Computed values

Formula	Space group	System	Method	Result
ordered Mg0.75Zn0.25O	Pmmm	-	GGA-PBE	longest distance from Zn to its first shell of neighbours 2.166 Å
ordered Cd0.25Zn0.75	Pmm2	uniaxial [010] strain of -0.8%	GGA-PBE	longest distance from Zn to its first shell of neighbours 3.383 Å; mean transverse strain 0.366 %
CdZnSSe	Pmm2	-	GGA-PBEsol	longest distance from Zn to its first shell of neighbours 2.443 Å
Mg3CdZn2O6	Cm	uniaxial [010] strain of +3%	GGA-PBEsol	longest distance from Zn to its first shell of neighbours 2.014 Å; mean transverse strain -1.145 %
Hg2Zn2SeTe3	Pm	+1% biaxial strain in the (001) plane	GGA-PBE	longest distance from Zn to its first shell of neighbours 2.746 Å; strain normal to the (001) plane -0.670 %
HgZnSeTe	P2	-3% biaxial strain in the (001) plane	GGA-PBEsol	longest distance from Zn to its first shell of neighbours 2.773 Å; strain normal to the (001) plane 2.903 %
MgZnO2	C2/m	at 2.5 GPa	r²SCAN	longest distance from Zn to its first shell of neighbours 2.125 Å; change in volume -1.351 %
CdMg2ZnO4	Amm2	ε_biax = -2.4% in the (001) plane	GGA-PBEsol	longest distance from Zn to its first shell of neighbours 2.008 Å; strain normal to the (001) plane 2.390 %
SnZnSeTe	Pm	ε_biax = -3% in the (001) plane	r²SCAN	longest distance from Zn to its first shell of neighbours 2.569 Å
CdSb-type ZnSb	-	uniaxial [100] strain of -2%	r²SCAN	longest distance from Zn to its first shell of neighbours 2.822 Å; mean transverse strain 0.501 %
ordered Hg0.25Zn0.75S	Pm	ε_biax = +3% in the (010) plane	r²SCAN	longest distance from Zn to its first shell of neighbours 2.418 Å; strain normal to the (010) plane -2.415 %
ZnAl	Cm	ε_biax = +1% in the (001) plane	GGA-PBE	longest distance from Zn to its first shell of neighbours 2.869 Å; strain normal to the (001) plane -1.454 %
CaCdZn2O4	Amm2	ε_biax = -1.5% in the (010) plane	GGA-PBEsol	longest distance from Zn to its first shell of neighbours 2.002 Å; strain normal to the (010) plane 1.903 %
MgCd4ZnTe6	Cm	ε_biax = +1% in the (001) plane	r²SCAN	longest distance from Zn to its first shell of neighbours 2.720 Å
GdPt2AgZn2	Imm2	ε_biax = -2.4% in the (001) plane	GGA-PBE	longest distance from Zn to its first shell of neighbours 3.173 Å; strain normal to the (001) plane 2.443 %
Zn2Te3O8	C2/c	+3% biaxial strain in the (001) plane	GGA-PBEsol	longest distance from Zn to its first shell of neighbours 2.245 Å; strain normal to the (001) plane -2.098 %
ordered Mg0.4Zn0.6O	Imm2	-	GGA-PBEsol	longest distance from Zn to its first shell of neighbours 1.982 Å
MgCd2Zn2O5	C2/m	-2.25% uniaxial strain along [100]	GGA-PBE	longest distance from Zn to its first shell of neighbours 2.359 Å; mean transverse strain 0.844 %
Cd2HgZn2S5	Cm	-0.5% uniaxial strain along [010]	GGA-PBE	longest distance from Zn to its first shell of neighbours 2.397 Å; mean transverse strain 0.158 %
CdMnZnS3	Imm2	ε_biax = +1.5% in the (001) plane	GGA-PBEsol	longest distance from Zn to its first shell of neighbours 2.348 Å; strain normal to the (001) plane -2.029 %
AuZn2Ga2	Ccc2	ε_biax = -0.5% in the (010) plane	GGA-PBE	longest distance from Zn to its first shell of neighbours 3.067 Å
orthorhombic ZnSiN2	Pna2_1	uniaxial [100] strain of +0.75%	GGA-PBEsol	longest distance from Zn to its first shell of neighbours 2.049 Å; mean transverse strain -0.181 %
Ag3Zn3Ge2	Pmm2	+1.6% biaxial strain in the (001) plane	r²SCAN	longest distance from Zn to its first shell of neighbours 2.982 Å; strain normal to the (001) plane -2.250 %
zeta phase FeZn13	-	ε_biax = +1.6% in the (001) plane	GGA-PBEsol	longest distance from Zn to its first shell of neighbours 3.073 Å; strain normal to the (001) plane -1.237 %